Simulation summary

| Crystal | Symmetry | System | Method | Remark | Result |
|---|---|---|---|---|---|
| perovskite ZnKF3 | Pm-3m, cubic | uniaxial strain ε = -2.25% along [001] | DFT-PBEsol | doubtful | hole mass (harmonic mean over directions) 1.080 m_e; uniaxial stress, positive in tension -2.850 GPa |
| ordered In0.5Al0.5SnO3 | R3, rhombohedral | +1% biaxial strain parallel to (0001) | DFT (LDA) | - | hole mass (harmonic mean over directions) 2.174 m_e |
| ordered Y3Sc0.5Ga0.5N4 | C2/m, monoclinic | - | DFT-PBEsol | doubtful: the gap is so narrow that the bands may be inverted | hole mass (harmonic mean over directions) 0.411 m_e |
| ordered In0.5Ga0.25Al0.25P | Cm, monoclinic | - | DFT-PBE | - | hole mass (harmonic mean over directions) 0.197 m_e |
| Al4SnMgO8 | F-43m, cubic | - | PBE+D3 | doubtful | hole mass (harmonic mean over directions) 1.608 m_e |
| Al2BaB2O7 | R32, rhombohedral | (0001) in-plane biaxial strain of +3%, no out-of-plane cell relaxation | DFT-PBEsol | doubtful | hole mass (harmonic mean over directions) 4.714 m_e |
| Rb2Sn2O3 | R-3m | +0.5% biaxial strain in the (0001) plane | AM05 | doubtful: the differences between the cells may be largely numerical noise or rounding | hole mass (harmonic mean over directions) 0.253 m_e |
| CuBiCl4 | C2/m | - | PBE+D3(BJ) | doubtful | hole mass (harmonic mean over directions) 2.310 m_e |
| Sc4InN5 | R-3m | - | PW91 | - | hole mass (harmonic mean over directions) 0.394 m_e |
| ordered Cd0.25Zn0.75S0.5Se0.5 | P3m1, trigonal | (0001) in-plane biaxial strain of -3.6%, no out-of-plane cell relaxation | WC | - | hole mass (harmonic mean over directions) 0.325 m_e; energy relative to the unstrained cell 29.53 meV/atom; mean in-plane stress, positive in tension -6.272 GPa |
| YGa2AlN4 | P-42m | - | DFT-PBEsol | - | hole mass (harmonic mean over directions) 1.211 m_e |
| BiSnSbTe4 | - | 2D slab, -3% in-plane biaxial strain | PW91 | - | hole mass (harmonic mean over directions) 0.167 m_e |